According to rev-vdW-DF2, the N$_2$H$_4$ adsorption complex on clean Ir(111) (not dissociated, surface concentration 0.98E14 cm-2) has a shortest bond from adsorbate N to surface Ir of 2.15 Å.